- GaIn4MgO8 (space group R3m, #160): r2SCAN meta-GGA electronic density of states near the Fermi level (within about 0.4 eV) 0.088 states/eV per atom, excess enthalpy over a mechanical mixture of F-43m MgGa5O8 and F-43m MgIn5O8 14.85 meV/atom
- MoSbTi2 (space group P4/mmm, #123), point defect Ta_Ti, 1 in 16: r2SCAN meta-GGA lattice parameter a 3.448 Å, lattice parameter c 5.827 Å, average distance from the impurity site to the 14 nearest atoms 3.031 Å, per-atom volume change ΔV/V0 0.337 %
- AlGaPt2Sr (space group I-4m2, #119): WC calculated band gap 0.00 eV
- zircon dysprosium orthovanadate, (110) facet, 5.0 Å film: DFT (PBEsol) average nearest-neighbor distance ⟨dNN⟩ 1.794 Å, vertical distance between the film's topmost and bottommost nuclei 4.495 Å, smallest interatomic separation 1.683 Å
- wolframite nickel tungsten oxide, (110) facet, 10.6 Å film: DFT (PBEsol) (remark: not the ground state) EA 6.86 eV
- Ba2Pt3 (space group Cmce, #64), (110) facet, 4.9 Å film: BEEF-vdW EA 2.99 eV
- Ni2SiZr, (10-10)-oriented film, about 10 Å thick (on the ordered crystal's own axes), with Pd for the outermost Ni: r2SCAN meta-GGA electronic density of states near the Fermi level (within about 0.2 eV) 0.681 states/eV per atom
- Y2Ni2Sn, (010) film, about 11 Å thick, with Au for the outermost Ni: r2SCAN meta-GGA work function 4.10 eV